Simulation summary

We ran PBEsol on r²SCAN+rVV10 geometries on an anatase TiO2 supercell of 8 formula units with 1 La and 1 V substituting for Ti (lowest arrangement found, stress-free, space group Cm, the ideal anatase cell's axes a ≤ b) (remark: not checked against measurements; functionals give different space groups) and found that its mean Born effective charge Z*aa of Ti is 6.56 e, its average Born effective charge of Ti along the b axis is 6.29 e, its average dynamical effective charge of titanium in the c direction is 4.97 e, its mean Born effective charge Z*aa of La is 4.40 e, its average Born effective charge of La along the b axis is 4.56 e and its average dynamical effective charge of lanthanum in the c direction is 5.16 e.

When rutile-type TiO2 with 1 substitutional Sr on the Ti sublattice and 1 vacancy on the O sublattice per 8-formula-unit cell (lowest arrangement found, stress-free, space group Cm, the ideal rutile cell's axes a ≤ b) is calculated with PBEsol on r²SCAN+rVV10 geometries (remark: not checked against measurements), the mean Born effective charge Z*aa of Ti is 5.00 e, the average Born effective charge of Ti along the b axis is 5.00 e, the average dynamical effective charge of titanium in the c direction is 5.78 e, the mean Born effective charge Z*aa of Sr is 2.63 e, the average Born effective charge of Sr along the b axis is 2.63 e and the average dynamical effective charge of strontium in the c direction is 2.82 e.

When rutile TiO2 with 1 Ti replaced by Er and 1 interstitial hydrogen in a supercell of 8 formula units (lowest arrangement found, stress-free, space group P1, the ideal rutile cell's axes a ≤ b) is calculated with PBEsol on r²SCAN+rVV10 geometries (remark: not checked against measurements), the mean Born effective charge Z*aa of Ti is 5.64 e, the average Born effective charge of Ti along the b axis is 5.77 e, the average dynamical effective charge of titanium in the c direction is 6.73 e, the mean Born effective charge Z*aa of Er is 4.21 e, the average Born effective charge of Er along the b axis is 4.36 e and the average dynamical effective charge of erbium in the c direction is 5.01 e.

We ran PBEsol on r²SCAN+rVV10 geometries on rutile TiO2 with 1 Dy for Ti and 1 interstitial H in 8 formula units (lowest arrangement found, stress-free, space group P1, the ideal rutile cell's axes a ≤ b) (remark: not checked against measurements) and found that its mean Born effective charge Z*aa of Ti is 5.60 e, its average Born effective charge of Ti along the b axis is 5.72 e, its average dynamical effective charge of titanium in the c direction is 6.70 e, its mean Born effective charge Z*aa of Dy is 4.27 e, its average Born effective charge of Dy along the b axis is 4.37 e and its average dynamical effective charge of dysprosium in the c direction is 5.05 e.

We ran PBEsol on r²SCAN+rVV10 geometries on rutile-type TiO2 with 2 substitutional Y on the Ti sublattice and 1 vacancy on the O sublattice per 8-formula-unit cell (lowest arrangement found, (001) film at +2% biaxial strain, space group Imm2, the ideal rutile cell's axes a ≤ b) (remark: not checked against measurements) and found that its mean Born effective charge Z*aa of Ti is 5.12 e, its average Born effective charge of Ti along the b axis is 5.12 e, its average dynamical effective charge of titanium in the c direction is 5.93 e, its mean Born effective charge Z*aa of Y is 3.97 e, its average Born effective charge of Y along the b axis is 3.97 e and its average dynamical effective charge of yttrium in the c direction is 4.77 e.

When rutile TiO2 codoped with 1 Lu_Ti and 1 Ta_Ti per 8 f.u. (lowest arrangement found, stress-free, space group Cm, the ideal rutile cell's axes a ≤ b) is calculated with PBEsol on r²SCAN+rVV10 geometries (remark: not checked against measurements), the mean Born effective charge Z*aa of Ti is 5.85 e, the average Born effective charge of Ti along the b axis is 5.85 e, the average dynamical effective charge of titanium in the c direction is 6.93 e, the mean Born effective charge Z*aa of Lu is 4.24 e, the average Born effective charge of Lu along the b axis is 4.24 e and the average dynamical effective charge of lutetium in the c direction is 5.20 e.

We ran PBEsol on r²SCAN+rVV10 geometries on rutile TiO2 ((110) film clamped to the lattice of RuO2, space group Cmm2, the ideal rutile cell's axes a ≤ b) (remark: not checked against measurements) and found that its mean Born effective charge Z*aa of Ti is 6.39 e, its average Born effective charge of Ti along the b axis is 6.39 e, its average dynamical effective charge of titanium in the c direction is 6.74 e, its mean Born effective charge Z*aa of O is -3.19 e, its average Born effective charge of O along the b axis is -3.19 e and its average dynamical effective charge of oxygen in the c direction is -3.37 e.

We ran PBEsol on r²SCAN+rVV10 geometries on a rutile TiO2/GeO2 (100) superlattice (3 and 1 cation planes in turn, stress-free, space group P2/m, the ideal rutile cell's axes) (remark: not checked against measurements) and found that its mean Born effective charge Z*aa of Ti is 5.43 e, its average Born effective charge of Ti along the b axis is 5.67 e, its average dynamical effective charge of titanium in the c direction is 7.66 e, its mean Born effective charge Z*aa of Ge is 5.82 e, its average Born effective charge of Ge along the b axis is 5.20 e and its average dynamical effective charge of germanium in the c direction is 4.46 e.